Calculated properties

Q: What does r²SCAN give for tetragonal As2Fe2K [I4/mmm]?
A: The formation energy per atom is -0.40 eV/atom.